Crystal & Symmetry & System & Theory & Remark & Calculated band gap [eV] & measured \\
\hline
GeSiO4 & Cc & - & PBE0@PBE & - & 7.1 & - \\
PbGe$_{2}$Cl$_{6}$ & C2/m & uniaxially strained by -1% along [100] & PBE0 & - & 4.4 & - \\
Pt$_{4}$S & P$\bar{4}$2$_{1}$c & at p = 2.5 GPa & HSE06 & - & 0.0 & - \\
CsNa2AgO2 & I4/mmm & - & LDA & - & 1.9 & - \\
Ru4NiCu5 & P3m1 & - & HSE06 & - & 0.0 & - \\
CuPdHf & I4mm & (110) biaxial strain, ε = -1% & MVS & - & 0.0 & - \\
CaH$_{2}$ & Fm$\bar{3}$m & - & HSE06 & - & 1.1 & - \\
Ni$_{4}$PtWSi$_{6}$ & P4mm & - & HSE06 & - & 0.0 & - \\
GaCoNi$_{2}$O$_{6}$ & R3 & (0001) biaxial strain, ε = +1% & PBEsol & doubtful: the gap is so narrow that the bands may be crossed or inverted & 0.1 & - \\
ScSbGa2O6 & R3 & on the lattice of ScSbIn2O6 & AK13 & - & 2.7 & - \\
TaHfCN & P3m1 & in the unit cell of HfMoCN & r2SCAN & - & 0.0 & - \\
SnPbS$_{2}$ & Amm2 & (001) biaxial strain, ε = +1% & r2SCAN & - & 1.0 & unstrained SnPbS2 (Pnma): optical gap = 1.05 eV \\
Zn$_{3}$Hf$_{5}$ & P4/mmm & -3% equibiaxial strain in (001), other strain components zero & OFR2 & - & 0.0 & - \\
HgPbBaO$_{2}$Br$_{2}$ & Cm & - & LDA & - & 2.6 & - \\
AgNaIn2Te4 & I-42m & - & r2SCAN & - & 0.6 & - \\
CdK$_{2}$Cl$_{4}$ & C2/m & - & HSE06 & - & 5.1 & - \\
Bi$_{2}$SnHg & P4/mmm & - & HISS & - & 0.0 & - \\
Ga6PAs5 & R3 & - & r2SCAN & - & 1.1 & - \\
Sn$_{2}$Pb$_{2}$MgSe$_{5}$ & R3m & - & revTPSS & - & 0.0 & - \\
FeRuP$_{4}$ & P2/m & (001) biaxial strain, ε = +1% & HSE06 & - & 1.1 & - \\
PtTi & R$\bar{3}$m & - & HSE06 & - & 0.0 & - \\
PbCsI$_{3}$ & Cmcm & +1.6% equibiaxial strain in (001), other strain components zero & r2SCAN & - & 2.7 & - \\
Nb$_{3}$TiS$_{8}$ & P$\bar{3}$m1 & -3% equibiaxial strain in (0001), other strain components zero & LDA & - & 0.0 & - \\
Ga$_{2}$In$_{2}$BAs$_{5}$ & Cm & uniaxially strained by +2% along [100] & r2SCAN & - & 0.3 & - \\